{"formula": "rhombohedral Ir₄Bi₃AsS₄", "sg": "R3", "xc": "DFT-PBEsol", "volume per atom [Å³/atom]": 18.5}
{"formula": "trigonal Ta₃W₃S₆SbTe₅", "sg": "P31m", "case": "near configuration", "xc": "r2SCAN+D3(BJ)", "lattice constant a [Å]": 5.733, "lattice constant c [Å]": 27.21, "closest separation of the Sb atom pair [Å]": 3.310}
{"formula": "ScPtSn", "sg": "F-43m", "case": "(110) surface, 9.0 Å film", "xc": "BEEF-vdW", "work function Φ [eV]": 4.13}
{"formula": "orthorhombic K₂PdS₂", "sg": "Cmc2₁", "xc": "DFT (LDA)", "m_e* [m₀]": 0.71}
{"formula": "CdP2", "sg": "Pna21", "case": "Sn substituting for P (site 2 of 2), 1 in 16", "xc": "SevenNet-0+D3(BJ) (machine-learned potential)", "substitutional energy [eV]": 0.76}
{"formula": "Sc6Ru5Sn", "sg": "C2/m", "case": "Lu substituting for Sc (9-fold site), 1 in 12", "xc": "DFT-PBEsol", "substitutional energy [eV]": 0.42}
{"formula": "orthorhombic MgHf₂O₅", "sg": "Cmcm", "case": "(001) surface, 5.2-Å-thick slab", "xc": "optB88-vdW", "ionization potential (IP) [eV]": 5.53}
{"formula": "MgRhZn", "sg": "I4/mmm", "case": "(001) surface, 6.8 Å film", "xc": "DFT-r2SCAN", "remark": "doubtful", "DOS within ~0.2 eV of E_F [states/eV per atom]": 0.305}
{"formula": "cubic HfV₂O₇", "sg": "Pa-3", "case": "In dopant on a vanadium site (In_{V}), 1 out of 8", "xc": "r2SCAN+D3(BJ)-ATM", "total magnetization of the cell [Bohr magnetons]": 2, "maximum atom-resolved spin moment [Bohr magnetons]": 0.535}
{"formula": "AgSCO3F3", "sg": "R-3", "case": "sheet, 1 layer", "xc": "rev-vdW-DF2", "ionization potential (IP) [eV]": 6.92}
{"formula": "trigonal TiNbNi₂Zn₂", "sg": "P-3m1", "case": "(11-20) surface, 8.5-Å-thick slab", "xc": "DFT-HSE06", "DOS within ~0.2 eV of E_F [states/eV per atom]": 0.612}
{"formula": "Z-phase TaCrN", "sg": "P4/nmm", "case": "(100) surface, 7.5 Å film", "xc": "DFT-PBEsol", "work function Φ [eV]": 4.27}
{"formula": "V₂AlC MAX phase", "case": "Pd dopant on an Al site (Pd_{Al}), 1 out of 8", "xc": "DFT-r2SCAN", "substitutional energy [eV]": 0.35}
{"formula": "tetragonal Ti₅In₂Sb", "sg": "I4/mmm", "case": "(100) surface, 4.1-Å-thick slab", "xc": "DFT-HSE06", "work function Φ [eV]": 4.09}
{"formula": "monoclinic BaSbO₃", "sg": "C2/m", "xc": "rSCAN", "remark": "doubtful", "m_e* [m₀]": 0.27}
{"formula": "orthorhombic CuGeNO", "sg": "Pmc2₁", "case": "(010) surface, 20.2-Å-thick slab", "xc": "DFT-PBEsol", "E_vac − E_CBM [eV]": 5.08}
{"formula": "monoclinic MgCd₂Zn₃O₆", "sg": "Pm", "xc": "DFT-HSE06", "calculated widest band gap in the vicinity of the Fermi level [eV]": 1.840, "calculated E_LUMO − E_HOMO [eV]": 1.840}
{"formula": "V4ZnAlC2", "sg": "P-6m2", "case": "(11-20) surface, 7.2 Å film", "xc": "DFT-r2SCAN", "work function Φ [eV]": 3.72}
{"formula": "tetragonal HfMoN", "sg": "P4/nmm", "case": "C dopant on a N site (CN), 1 out of 8", "xc": "DFT-PBEsol", "DOS within ~0.4 eV of E_F [states/eV per atom]": 0.439}
{"formula": "orthorhombic Sr₂Rh₄Sn₃Sb", "sg": "C222", "xc": "DFT-HSE06", "DOS within ~0.4 eV of E_F [states/eV per atom]": 0.415}
{"formula": "RbCaBrI2", "sg": "P21/m", "xc": "DFT-HSE06", "ΔH_f [eV per atom]": -1.92}
{"formula": "hexagonal ZrNiGa", "sg": "P-62m", "case": "Y dopant on a Zr site (YZr), 1 out of 9", "xc": "N12", "DOS within ~0.4 eV of E_F [states/eV per atom]": 0.520}
{"formula": "Ag2HgI4", "sg": "I-42m", "case": "(101) surface, 11.3 Å film", "xc": "DFT (LDA)", "remark": "doubtful: it includes the strain energy of another functional's geometry", "γ_surf [J/m2]": 0.16}
{"formula": "BaNi3", "sg": "R-3m", "case": "(11-20) surface, 8.1 Å film", "xc": "DFT-r2SCAN", "average nearest-neighbor distance [Å]": 2.458, "slab thickness between the outermost nuclei [Å]": 6.879, "shortest interatomic distance [Å]": 2.302}